tetragonal ordered Ga0.5Al0.5P (#115), biaxially strained by +1% in the (001) plane; RPBE; volume: 21.8 Å³/atom
orthorhombic Ag2CoMnF7 (#74); PBE+U; volume: 14.1 Å³/atom